DFT results

the aqueous conversion of [CeBr(H2O)8]²⁺ (tricapped trigonal prismatic, doublet) to [CeBr(H2O)7]²⁺ (dodecahedral, doublet), balanced by liquid water by LC-ωPBE-D3(BJ)/SMD//B3LYP-D4 with no outer waters (remark: not checked against measurements) -> standard free energy change ΔG° at 25 °C -2.1 kJ mol⁻¹
bare a-InGaZnO<sub>4</sub>, surface O atom (bonded to Ga, Zn and In, and to Mg of the adsorbate; 2.0 Å below the adsorbate-free surface's top heavy atom) beside reacted MgCp2 (split into C5H5Mg (on O and Zn) and C5H5 (on In)), coverage 0.86 per nm² by r2SCAN+rVV10 (remark: one small patch, and a learned potential made the glass; other products may be lower) -> O-Ga bond distance 1.90 Å, O-Zn bond distance 2.04 Å, O-In bond distance 2.18 Å, O–Mg(ads) bond length 1.95 Å
isolated neutral Se–Zr diatomic system, lowest electronic state found, spin-unrestricted by scalar-relativistic r2SCAN -> excess of α over β electrons at an interatomic distance of 1.3 Å 4, excess of α over β electrons at an interatomic distance of 1.4 Å 4, excess of α over β electrons at an interatomic distance of 1.5 Å 2, excess of α over β electrons at an interatomic distance of 1.6 Å 2, excess of α over β electrons at an interatomic distance of 1.8 Å 2, excess of α over β electrons at an interatomic distance of 2 Å 2
the gas-phase reaction Zn(OiPr)2 + H2O → Zn(OH)(OiPr) + iPrOH by r2SCAN-D4//PBE0-D3(BJ) (remark: not checked against measurements; the saddle lies below the separated products; the reactants first form a complex; the barrier from the reactants' complex may be much higher) -> single-step enthalpy barrier at 298 K from separated reactants -29.6 kJ mol⁻¹
isolated neutral Tc–Pd diatomic system, lowest electronic state found, classical scattering by the repulsive part of the potential, Pd striking Tc at rest, by laboratory energy by scalar-relativistic r2SCAN (remark: not checked against measurements) -> nuclear stopping cross section per target atom at a projectile energy of 209 eV 479 eV Å², nuclear stopping cross section per target atom at a projectile energy of 626 eV 953 eV Å², nuclear stopping cross section per target atom at a projectile energy of 2087 eV 1870 eV Å², nuclear stopping cross section per target atom at a projectile energy of 6261 eV 3070 eV Å²
cubic BN (F-43m), Na<sub>i</sub> by r2SCAN with HSE06 band edges (remark: the carriers may be the host's own; a lower state may be missing; the host's gap may be too narrow) -> (0/1+) defect level above the top of the valence band 4.77 eV, (0/1+) defect level below the bottom of the conduction band 1.02 eV
AlBrCl2(a) → AlCl2(a) + Br(a) on the Al-terminated (110) face of Al3Ti by RPBE//rev-vdW-DF2 -> forward activation barrier from the adsorbed reactant 0.16 eV, transition-state energy relative to the gas-phase reactant -1.08 eV
aqueous conversion of [Co(C2H4NO2)(H2O)4]⁺ (octahedral, quartet, ligand bound by 1 O on N and 1 carbonyl O, protonated at amide N) to [Co(C2H4NO2)(H2O)5]⁺ (octahedral, quartet, ligand bound by 1 O on N, protonated at amide N), balanced by liquid water; ligand, in any protonation state: acetohydroxamate by r2SCAN-D4/SMD//B3LYP-D4 with no outer waters (remark: not checked against measurements) -> standard free energy change ΔG° at 25 °C 24.7 kJ mol⁻¹
monoclinic HfO<sub>2</sub> (P2<sub>1</sub>/c), Sr<sub>Hf</sub>, in its lowest form at each charge by HSE06 (remark: not checked against measurements) -> formation enthalpy change ΔH<sub>f</sub> of the defect (q = -2, E<sub>F</sub> = E<sub>VBM</sub>) at -1.5% hydrostatic volumetric strain 284 meV, formation enthalpy change ΔH<sub>f</sub> of the defect (q = -2, E<sub>F</sub> = E<sub>VBM</sub>) at +1.5% hydrostatic volumetric strain -277 meV, formation energy at -2% (001) biaxial strain relative to the unstrained crystal, charge state -2, Fermi level at the valence band maximum 680 meV, formation energy at +2% (001) biaxial strain relative to the unstrained crystal, charge state -2, Fermi level at the valence band maximum -608 meV, ΔE^f (q = -2, E<sub>F</sub> = E<sub>v</sub>, σ ∥ [100], ε = -1%) 156 meV, ΔE^f (q = -2, E<sub>F</sub> = E<sub>v</sub>, σ ∥ [100], ε = +1%) -163 meV
HCHO adsorbed on bare Co(0001), coverage 1.19 per nm², intact by RPBE (remark: the same calculation in r2SCAN+rVV10 missed its lab check) -> energy of adsorption, negative when adsorption is favorable -0.34 eV
H-transfer step from adsorbed CH<sub>2</sub>C to the Mo(321) surface, CH<sub>2</sub>C* → CHC* + H* by harmonic transition-state theory on r2SCAN+rVV10//rev-vdW-DF2 (remark: the same calculation in rev-vdW-DF2 missed its lab check on barriers) -> log10(k<sub>1</sub>/s⁻¹), forward step, T = 200 °C 9.2, log10(k<sub>1</sub>/s⁻¹), forward step, T = 300 °C 9.9, log10(k<sub>1</sub>/s⁻¹), forward step, T = 400 °C 10.4, log10 of the reverse rate constant in s⁻¹ at 300 °C, per site at unit coverages 1.8
In-Ga-O in the amorphous phase (In:Ga at. ratio 2:1), O atom (bonded to 2 In and 1 Ga; 2.69 Å from the defect) at interstitial H (charge -1; as H on metal; nearest metals Ga at 1.8 Å, In at 1.8 Å, In at 2.9 Å, Ga at 3.0 Å and Ga at 3.3 Å) by HSE06 on r2SCAN geometries (remark: such values missed their lab check; a learned potential made the glass; usually not the lowest form at this charge) -> C_Q(¹⁷O) 5.01 MHz
cubic Ir (Fm-3m), randomly distributed O interstitials, 5.8 per 100 lattice sites by PBEsol -> electronic density of states at the Fermi energy, N(E<sub>F</sub>) 0.93 states/(eV atom)
amorphous In-Ga oxide (In:Ga = 1:5), In atom (bonded to 6 O; 3.06 Å from the defect) at interstitial H (charge -1; as H on metal; nearest metals Ga at 1.7 Å, In at 2.3 Å, Ga at 2.5 Å, In at 2.8 Å and In at 3.1 Å) by r2SCAN (remark: not checked against measurements; a learned potential made the glass; usually not the lowest form at this charge; without the cell's charged background, about 0.2 eV higher per unit of positive charge; with the core hole its sign may differ) -> initial-state In 1s binding energy relative to the average for indium in the defect-free film -0.09 eV, defect-induced initial-state shift in the In 1s binding energy of the same atom -0.04 eV
reaction iPr-amd* → CH3CH(CH3)NCCH3* + CH3CH(CH3)N* on Al-terminated θ-CuAl2(001), iPr-amd: N,N'-diisopropylacetamidinate by rev-vdW-DF2 (remark: not checked against measurements) -> reaction energy relative to isolated adsorbed species, without coadsorbate interactions -1.00 eV
second transition state in the aqueous cleavage of the Ge-H bond of Ge(SiH3)2F-H (a cluster model of SiGe) by OH⁻, 3 further explicit waters, etchant at 1 mol/L, associative path; at this point: Ge-H breaks and 2 H transfers by B3LYP-D4/C-PCM -> distance between the central Ge and the leaving H 2.172 Å, magnitude of the imaginary wavenumber 774 cm-1